Computed values

Formula	Space group	Case	Method	Remark	Result
diamond cubic Si	Fd-3m	As migration by the vacancy mechanism, path: the lowest for long-range travel, on Si's site, paired with a vacancy of Si, charge -1	DFT (r2SCAN)	a change of spin could lower the barrier; this method missed its lab check	energy barrier to migration with the cell volume changed hydrostatically by -1.5% 1.271 eV; energy barrier to migration with the cell volume changed hydrostatically by +1.5% 1.470 eV; minimum hopping barrier among orientations at ε_biaxial = -2% in the (001) plane 1.150 eV; minimum hopping barrier among orientations at ε_biaxial = +2% in the (001) plane 1.508 eV; lowest migration barrier over all orientations with uniaxial stress along [110] giving -1% strain 1.310 eV; lowest migration barrier over all orientations with uniaxial stress along [110] giving +1% strain 1.359 eV
low-density amorphous InGaZnO4 (5.53 g/cm³)	-	Zn atom (bonded to 4 O; 3.55 Å from the defect) at an O vacancy holding one H (charge +1; as H on metal; the missing O was bonded to 3 In and 1 Zn; nearest metals In at 1.8 Å, In at 2.5 Å, In at 2.8 Å, In at 2.9 Å and Zn at 3.0 Å)	DFT (r2SCAN)	such values missed their lab check; a learned potential made the glass	⁶⁷Zn NQCC (C_Q) -21.5 MHz; quadrupolar asymmetry parameter ηQ 0.79